Computed values

NH2/NH-terminated amorphous Si3N4 (4.3 NH2/nm², 4.3 NH/nm²), reaction N-[C2H6ClSi]* + MoCl5 → N-MoCl4* + [C2H6ClSi]Cl at a full inhibitor layer of dichlorodimethylsilane (bound by SiMe2Cl2 + H* → SiC2H6Cl* + HCl; 2.6 per nm²), surface cell area 1.16 nm², p = 10 Pa by transition-state theory on optB88-vdW//r²SCAN+rVV10 (remark: not checked against measurements; from a constrained structure, not a true saddle; its edge-sharing tetrahedra may be unusually reactive; its electronic state is in doubt; one patch of a glass that a learned potential made; the final products' energy is unknown; the slab has a lower form; with estimated vibrations) => log10 of the net rate per site in s⁻¹ at 250 °C, for this reaction in the absence of competing ones -31.2, log10 of the net rate per site in s⁻¹ at 400 °C, for this reaction in the absence of competing ones -24.7, log10 of the net rate per site in s⁻¹ at 550 °C, for this reaction in the absence of competing ones -20.5